PBEsol predicts that Ta2Nb3Mo (Amm2) has a N(E) within ~0.4 eV of EF of 1.161 states/eV per atom and a ΔH_mix relative to Nb5Mo (Cmmm) and Ta5Mo (Cmmm) of 1.788 meV atom⁻¹.
vdW-DF-cx gives the (100) face of MgZnSe2 (Pmn21) (6.1 Å slab) an E_vac − E_VBM of 5.76 eV.
rVV10 predicts that S at the Se position (S_{Se}) (next to 3 Sb) in Sn2Sb2Se5 (P-3m1) (20% S doping) has a calculated largest energy gap near the Fermi level of 0.215 eV and a calculated HOMO-LUMO gap of 0.215 eV.
PBEsol predicts that Zr4V8W4CN7 (Fmm2) has a calculated energy gap of 0.00 eV.
HSEsol predicts that Ni at the Rh position (Ni_{Rh}) in La6RhCo (R-3) (sublattice concentration 1/4) has a N(E) within ~0.4 eV of EF of 0.861 states/eV per atom.
HSE06 predicts that Al at the In position (Al_{In}) in Au5In (R32) (sublattice concentration 1/4) (remark: doubtful) has a N(E) within ~0.4 eV of EF of 0.249 states/eV per atom.
r2SCAN predicts that Nb at the Zr position (Nb_{Zr}) in ZrIrPtZn (I-4m2) (sublattice concentration 1/8) has an energy of substitution of 0.99 eV.
r2SCAN+SOC predicts that the (001) face of ZrIr (Cmcm) (8.6 Å slab) has an electron work function of 4.18 eV.
rVV10 gives Te at the Se position (Te_{Se}) in Hf2SnS4Se2 (P-3m1) (sublattice concentration 1/8) an energy of substitution of 0.70 eV.
PBEsol predicts that the (110) surface of La2NiGa6 (Fm-3m) (9.4 Å film) has an electron work function of 3.94 eV.
HSE06 gives AgZnGaSe3 (Cm) a shortest interatomic contact of 2.363 Å.
HSE06 gives a neutral P vacancy (site 3 of 6) in AlB7P6As2 (P3m1) (48-atom cell, from the pure elements) (remark: doubtful: it includes the strain energy of another functional's geometry) an E_f of 6.12 eV.
LDA predicts that Sc3NiGa3Ge2 (P-62m) (remark: doubtful: it includes the strain energy of another functional's geometry) has a formation enthalpy of -0.75 eV per atom.
LDA predicts that Ta2MoFe (Fm-3m) has a N(E) within ~0.2 eV of EF of 0.564 states/eV per atom.
r2SCAN predicts that Sb substituting for C in MgCN2 (R-3m) (1 in 8) has a M_tot per cell of 1 μ_B and a largest atomic spin magnetic moment of 0.233 μ_B.
PBEsol gives a (001) film of HfSnO4 (about 10 Å thick (on the ordered crystal's own axes), with S for the outermost O) a mean nearest-neighbour (NN) spacing of 2.110 Å, a separation of the outermost nuclei along the surface normal of 10.76 Å and a nearest-neighbor distance between a substituted site and the rest of the film of 2.427 Å.